## MnRu2Al3 (P4/mmm, no. 123)
SevenNet-l3i5 (machine-learned potential) results
volume: 13.8 Å³ per atom